AuMgRhY (F-43m) by DFT-r2SCAN → average net Bader charge per Y atom 1.71 e, average net Bader charge per Mg atom 1.57 e, average net Bader charge per Rh atom -1.58 e, average net Bader charge per Au atom -1.69 e
PdGeAs4 (P21/c) by DFT-r2SCAN → average net Bader charge per Pd atom -0.09 e, average net Bader charge per Ge atom 0.52 e, average net Bader charge per As atom -0.11 e
NbNi₆Sb (Pmm2) by DFT-r2SCAN → average net Bader charge per Nb atom 1.26 e, average net Bader charge per Ni atom -0.27 e, average net Bader charge per Sb atom 0.33 e
RbFeTeO6 (P312) by r2SCAN+U → average net Bader charge per Rb atom 0.92 e, average net Bader charge per Fe atom 2.00 e, average net Bader charge per Te atom 3.39 e, average net Bader charge per O atom -1.05 e
CuF₄Ni (Cmmm) by r2SCAN+U → average net Bader charge per Cu atom 1.47 e, average net Bader charge per Ni atom 1.52 e, average net Bader charge per F atom -0.75 e
In2HfF11 (Ibam) by DFT-r2SCAN → average net Bader charge per In atom 2.28 e, average net Bader charge per Hf atom 2.98 e, average net Bader charge per F atom -0.69 e
AsIr₂SiSr (I4mm) by DFT-r2SCAN → average net Bader charge per Sr atom 1.40 e, average net Bader charge per Ir atom -1.04 e, average net Bader charge per Si atom 1.01 e, average net Bader charge per As atom -0.31 e
CeCl₇Li₃ (Cm) by r2SCAN+rVV10 → average net Bader charge per Li atom 0.91 e, average net Bader charge per Ce atom 2.23 e, average net Bader charge per Cl atom -0.71 e